First-principles data

Calculations on the (100) surface of TaNb3V2C6 [C2/m] (4.6 Å film) with vdW-DF-C09 (remark: doubtful: it includes the strain energy of another functional's geometry) yield a surface energy of 3.7 J/m2. With DFT (r2SCAN), we obtain for a (0001)-oriented surface of D019 Ir3W (4.4 Å film) a surface energy of 2.7 J/m2. With DFT (PBEsol), we obtain for GaAlY2O6 [No. 146] a density of 5.807 g/cm³, a mean distance to the nearest neighbour of 1.967 Å, a lattice constant a of 5.335 Å, a lattice constant c of 12.89 Å and a mean distance from Y to its 6 nearest neighbours of 2.345 Å. Calculations on Sb substituting for Si (site 4 of 4) in MoSi4C5 [P3m1] (1 in 16) with WC yield a density of states within about 0.4 eV of the Fermi level of 0.230 states/eV per atom. With DFT (PBEsol), we obtain for BiNaSSe [No. 160] an electron effective mass of 0.19 m_e. Calculations on a (010)-oriented surface of WCa2N2 [No. 12] (5.2 Å film) with RPBE (remark: doubtful: it includes the strain energy of another functional's geometry) yield a surface energy of 0.8 J/m2. With DFT (r2SCAN), we obtain for a neutral S-site vacancy in cubic iron disulphide (24-atom cell) a mean outward shift of the defect site's first shell of neighbours of -0.002 Å and a largest shift of a host atom of 0.259 Å. Calculations on a (110)-oriented surface of B2 AgSc [No. 221] (14.4 Å film) with DFT (PBEsol) yield a density of states within about 0.2 eV of the Fermi level of 1.010 states/eV per atom. With DFT (PBE), we obtain for a (100)-oriented surface of SnGa [No. 119] (11.1 Å film) a mean distance to the nearest neighbour of 2.857 Å, a distance between the film's outermost nuclei of 8.473 Å and a shortest distance between two atoms of 2.851 Å. Calculations on a (010)-oriented surface of sodium cuprate(III) [No. 12] (8.3 Å film) with DFT (PBE) yield an electron affinity of 3.6 eV. With MACE-MPA-0 (machine-learned potential), we obtain for AlGa3O6 [Cm] a volume of 11 Å³/atom. Calculations on TaTiCN [P4/mmm] with DFT (PBEsol) yield a density of states within about 0.4 eV of the Fermi level of 0.361 states/eV per atom. With GLLB-SC, we obtain for a freestanding sheet of ZrHf3Se6S2 an electron effective mass of 0.39 m_e. Calculations on La incorporated on the Mg sublattice in Zn2MgTe3 [No. 156] (1 in 4) with DFT (r2SCAN) yield a lattice constant a of 4.439 Å, a lattice constant c of 11.04 Å, a mean distance from the doped site to its 4 nearest neighbours of 3.071 Å and a change in volume per atom of 3.896 %. Calculations on the (10-10) surface of NiZnGa2 [P-3m1] (13.3 Å film) with MACE-MPA-0 (machine-learned potential) yield a surface energy of 0.8 J/m2. Calculations on cubic ReO3 [Pm-3m] with DFT (PBEsol) yield a lattice constant a of 3.768 Å. Experiment gives ReO3 (Pm-3m) a = 3.75 Å (cubic).